Simulation summary

PBEsol run on C5NbSi3Ta (space group No. 156), at 4.5 GPa finished: cell volume per atom = 12 A^3/atom
r2SCAN run on Mg3InGe8 (space group R-3m) (remark: without LO-TO splitting) finished: highest optical phonon frequency at Γ = 262 1/cm
r2SCAN+rVV10 run on CdGaNaO4Zn (space group No. 82) (remark: doubtful: it relaxed to a cell whose proportions differ from the given one's by over 8%) finished: average electron effective mass = 0.24 m0
HSE06 run on GaPdZr (space group No. 8) finished: calculated bandgap = 0.0 eV
r2SCAN run on Ag3InSb2 (space group No. 139) finished: heat of formation = 0.1 eV per atom
PBEsol run on CaSe3Sn2 (space group No. 71), +1.5% shear deformation between [001] and [010] finished: strain energy E_s = 0.315 meV/atom, shear stress = 0.254 GPa
r2SCAN run on InN2ZnZr4 (space group No. 187), keeping the Ti4ZnInN2 lattice finished: density of electronic states g(E) within roughly 0.2 eV on either side of the Fermi level = 0.347 states/eV per atom
TM run on CGe2 (space group No. 44) finished: cell volume per atom = 15 A^3/atom